Simulation summary

Ir (Fm-3m, #225), one iodine atom captured by a single vacancy, exposed to I2 gas at 1 bar, equilibrium vacancy population, compound formation suppressed / r2SCAN+rVV10 on rescaled r2SCAN geometries (remark: not checked against measurements) / log10 of the iodine solubility (atoms per host atom) at 100 °C -67.2 / log10 of the iodine solubility (atoms per host atom) at 400 °C -39.2 / log10 of the iodine solubility (atoms per host atom) at 800 °C -26.1